Within r2SCAN+rVV10, the reaction Si-O + H2 → Si-H + H-O of one molecule with one Si-O bond in glassy SiO2 of low density (single typical site: bond length 1.61 Å, Si under attack with 4 O neighbors, departing O with 2 Si neighbors and a bond angle of 125°) (remark: this method missed its lab check on reaction energies; the glass is a bond-switching model) is found to have a reaction Gibbs energy at 25 °C and 1 bar partial pressure of each gas of 2.29 eV, a reaction Gibbs energy at 400 °C and 1 bar partial pressure of each gas of 2.73 eV and a reaction Gibbs energy at 900 °C and 1 bar partial pressure of each gas of 3.33 eV.